| Crystal | Space group | Functional | Result |
|---|---|---|---|
| LiBaSH | P4/nmm, no. 129 | DFT-LDA | static permittivity 36.2 |
| CaGa2Te4 | Cccm, no. 66 | PET-OMat-S (machine-learned potential) | elastic Debye temperature 166.1 K |